Simulation summary

r²SCAN predicts that CCrMo(11-20) surface [P3m1, #156] (slab thickness = 4.4 Å) has a near-Fermi-level density of states (DOS, window half-width ≈ 0.2 eV) of 0.972 states/eV per atom.

r2SCAN+SOC predicts that the (010) surface of HfIrAl2 [Cmcm] (14.3 Å film) has a near-Fermi-level density of states (DOS, window half-width ≈ 0.2 eV) of 0.351 states/eV per atom.

rev-vdW-DF2 predicts that a neutral Al vacancy (12-fold site) in Ca2PdCuAl4 [Amm2] (32-atom cell) has a near-Fermi-level density of states (DOS, window half-width ≈ 0.4 eV) of 0.442 states/eV per atom.

HSE06 predicts that the (010) surface of LaCrSe3 [Pnma] (5.9 Å film) has a total magnetic moment per atom of 0.60 μB per atom.

SevenNet-l3i5 (machine-learned potential) gives AsGaIn3Sb3 [R3m, #160] an elastic stiffness c44 of 13.49 GPa, a ν_VRH of 0.320, a Vickers hardness (empirical model) of 2.267 GPa, a longitudinal wave speed cL in a polycrystal of 3.259 km/s, a transverse elastic wave velocity in the polycrystal of 1.676 km/s and a θD from the mean sound velocity of 173.9 K.

LDA gives Mo_Te (site 1 of 3) in α-arsenic telluride [C2/m, #12] (1 in every 18 substituted) (remark: doubtful) a net spin magnetization integrated over the cell of 0.002 μB and a maximum spin magnetic moment on a single atom of 0.001 μB.

HISS gives GaSrZn3 [I4mm, #107] a near-Fermi-level density of states (DOS, window half-width ≈ 0.4 eV) of 0.360 states/eV per atom.

r²SCAN predicts that Cu_Pd (next to 8 Ag and 4 Pd) in Ag5Pd4 [C2/m, #12] (1 in every 16 substituted) has a near-Fermi-level density of states (DOS, window half-width ≈ 0.4 eV) of 0.348 states/eV per atom.